According to CHGNet 0.3.0 (machine-learned potential), diamond (carbon) (-2% biaxial strain in the (001) plane) has a min. optical phonon freq. at Γ (imag. as negative) of 1087 cm^-1.
According to r²SCAN, Si3Ge2Sn (P3m1, No. 156) (+0.5% biaxial strain in the (0001) plane) has a min. optical phonon freq. at Γ (imag. as negative) of 59.77 cm^-1.
At the GGA-PBEsol level, PbSiO4 (I-4) shows a min. optical phonon freq. at Γ (imag. as negative) of 114.8 cm^-1.
According to DFT-LDA, InGa2Sb3 (P3m1, No. 156) has a min. optical phonon freq. at Γ (imag. as negative) of 33.33 cm^-1.
According to PET-MAD-S 1.6 (machine-learned potential), NaBaF3 (Pm-3m, No. 221) has a min. optical phonon freq. at Γ (imag. as negative) of 32.80 cm^-1.
At the EAM (force field) level, Co2PtAl (Pmmm, No. 47) shows a min. optical phonon freq. at Γ (imag. as negative) of 106.1 cm^-1.
At the PET-OMat-S (machine-learned potential) level, Mg2SbBr (R-3m, No. 166) shows a min. optical phonon freq. at Γ (imag. as negative) of -55.89 cm^-1.
At the GFN1-xTB (tight binding) level, hexagonal close-packed rhodium (+2.4% uniaxial strain along [11-20]) shows a min. optical phonon freq. at Γ (imag. as negative) of 93.70 cm^-1.